Formula & Symmetry & Theory & Shear modulus G [GPa] & Young's modulus E [GPa] \\
\hline
BaPb$_{2}$ & Pnma, No. 62 & r²SCAN & 12 & 31 \\